When an O self-interstitial (O_i) in cubic yttrium(III) oxide (total spin moment of 0 μB in the +2 charge state and 1 μB in the +1 charge state) is calculated with r2SCAN (remark: one charge would lose its carrier to a band; the host itself traps this carrier about as well; this method missed its lab check), the transition level above valence band (+2/+1) is -0.40 eV and the transition level below conduction band (+2/+1) is 5.08 eV.